HSE06 run on wurtzite zinc monoxide [P6_3mc], complex of a Na dopant on a Zn site and an Al dopant on a Zn site, lowest-energy configuration for each charge state (remark: not checked against measurements) finished: relaxation volume ΔV_rel of the 0 charge state = 1.2 Å^3, dE_f/dε for biaxial strain in the (001) plane, tension positive, q = 0 = -32 meV/%, rate of change of the formation energy with uniaxial-stress tensile strain along [100], q = 0, lowest value over orientations = -20 meV/%, dE_f/dε for uniaxial stress ∥ [100] (ε > 0 in tension, q = 0, max. over orientations) = -3 meV/%
r2SCAN run on ferroelectric orthorhombic hafnium(IV) oxide, complex of an interstitial H atom and a Sc dopant on a Hf site, lowest-energy configuration for each charge state (remark: not checked against measurements) finished: trace of the relaxation volume tensor for q = -2, EF at the VBM = 4.7 Å^3, ΔV_rel (q = -2, EF = EC) = 1.1 Å^3, dΔE_f/dε for (001) in-plane biaxial strain (positive in tension), q = -2, εF = 0 at the VBM = -28 meV/%, linear coefficient of E_f(ε) for uniaxial stress in the [100] direction, ε > 0 in tension, charge state -2, εF at the VBM = 51 meV/%
DD-r2SCAN run on 4H-carborundum [P6_3mc], complex of interstitial C and a P dopant on a Si site, lowest-energy configuration for each charge state (remark: not checked against measurements) finished: trace of the relaxation volume tensor for q = -1, EF at the VBM = 10.2 Å^3, ΔV_rel (q = -1, EF = EC) = 9.8 Å^3, dΔE_f/dε for (001) in-plane biaxial strain (positive in tension), q = -1, εF = 0 at the VBM = -345 meV/%, strain derivative of the defect formation energy for uniaxial stress along [100] (tensile strain positive), charge state -1, EF at the VBM, minimum over defect orientations = -238 meV/%, max ∂E_form/∂ε for [100] uniaxial stress, tension positive, maximum taken over orientations, charge state q = -1, εF = VBM = 62 meV/%
DD-r2SCAN run on w-aluminium nitride, complex of a Hf dopant on an Al site and a Ge dopant on an Al site, lowest-energy configuration for each charge state (remark: not checked against measurements) finished: relaxation volume ΔV_rel of the 0 charge state = 14.4 Å^3, dE_f/dε for biaxial strain in the (001) plane, tension positive, q = 0 = -248 meV/%, rate of change of the formation energy with uniaxial-stress tensile strain along [100], q = 0, lowest value over orientations = -102 meV/%, dE_f/dε for uniaxial stress ∥ [100] (ε > 0 in tension, q = 0, max. over orientations) = -81 meV/%